{"compound": "CuPtLaCa", "space_group": "P3m1", "method": "LDA", "density of states within about 0.2 eV of the Fermi level [states/eV per atom]": 0.623, "mean Fermi velocity [10⁵ m/s]": 3.560}
{"compound": "CsCl-type RuTi", "system": "shear strain of +6.75% between the [001] and [110] directions", "method": "HSE", "density of states within about 0.2 eV of the Fermi level [states/eV per atom]": 0.163, "mean Fermi velocity [10⁵ m/s]": 8.208, "energy relative to the unstrained cell [meV/atom]": 22.80, "shear stress [GPa]": 7.602}
{"compound": "Mo3HfC4", "space_group": "Cmmm", "system": "cell parameters taken from HfTa3C4", "method": "WC", "density of states within about 0.2 eV of the Fermi level [states/eV per atom]": 0.587}
{"compound": "In2Te", "space_group": "C2/m", "method": "SOGGA", "density of states within about 0.2 eV of the Fermi level [states/eV per atom]": 0.413}
{"compound": "V4Ir", "space_group": "C2/m", "method": "LDA", "density of states within about 0.2 eV of the Fermi level [states/eV per atom]": 0.729}
{"compound": "AgBrCl", "space_group": "P21/m", "system": "under uniaxial strain of +2% in the [010] direction", "method": "rev-vdW-DF2", "density of states within about 0.2 eV of the Fermi level [states/eV per atom]": 0.717}
{"compound": "B3GaSb4", "space_group": "P3m1", "method": "r²SCAN", "density of states within about 0.2 eV of the Fermi level [states/eV per atom]": 0.117}
{"compound": "ScAgSi", "space_group": "P-6m2", "method": "optB88-vdW", "density of states within about 0.2 eV of the Fermi level [states/eV per atom]": 0.513, "mean Fermi velocity [10⁵ m/s]": 4.639}
{"compound": "VW2Nb2Ta", "space_group": "Cmmm", "method": "LDA", "density of states within about 0.2 eV of the Fermi level [states/eV per atom]": 1.053}
{"compound": "Mo3Ir", "space_group": "Pm-3n", "method": "LDA", "density of states within about 0.2 eV of the Fermi level [states/eV per atom]": 1.092}
{"compound": "MgMo4AlC2", "space_group": "P-6m2", "method": "r²SCAN", "density of states within about 0.2 eV of the Fermi level [states/eV per atom]": 0.519}
{"compound": "Ni2Se", "space_group": "Cmcm", "method": "HSEsol", "density of states within about 0.2 eV of the Fermi level [states/eV per atom]": 0.534}
{"compound": "PtAl", "space_group": "P4/mmm", "method": "r²SCAN+rVV10", "density of states within about 0.2 eV of the Fermi level [states/eV per atom]": 0.315}
{"compound": "ZnBa", "space_group": "Pm-3m", "method": "r²SCAN", "density of states within about 0.2 eV of the Fermi level [states/eV per atom]": 0.765, "mean Fermi velocity [10⁵ m/s]": 6.247, "Drude plasma energy (mean over directions) [eV]": 4.968, "resistivity times mean free path, ρλ (mean over directions) [10⁻¹⁶ Ω m²]": 13.63}
{"compound": "Ga3Sr2Ge", "space_group": "Pmm2", "system": "cell parameters taken from Sr2Al3Ge", "method": "r²SCAN+D3(BJ)", "density of states within about 0.2 eV of the Fermi level [states/eV per atom]": 0.280}
{"compound": "Cu2Pt", "space_group": "Cmcm", "method": "r²SCAN+rVV10", "density of states within about 0.2 eV of the Fermi level [states/eV per atom]": 0.333}